DFT results

crystal  space group  theory  volume per atom [Å^3/atom]
Sb$_{22}$Te$_3$  R3, no. 146  r²SCAN+D4  31.5
CsPrBr4  P4/nbm  r²SCAN+rVV10  35.2
CuInI$_2$  I-42d, no. 122  HSE06+D3  31.1
TmRhGa  Pnma  r2SCAN  18.1